Calculated properties

formula; space group; case; functional; remark; result; experimental value
NiTiO3; R32; -1.5% biaxial strain in the (0001) plane; r2SCAN; not the ground state; "maximum atom-resolved spin moment 1.622 μB; total energy per atom referenced to zero strain 5.217 meV per atom; avg. in-plane stress (+ = tension) -5.321 GPa"; unstrained NiTiO3 (trigonal, R-3): ordered moment = 2.2 μB (for Ni, 4.2 K)
Ti2ReSe2Te4; P3m1; -; HSE12s; -; maximum atom-resolved spin moment 0.964 μB; -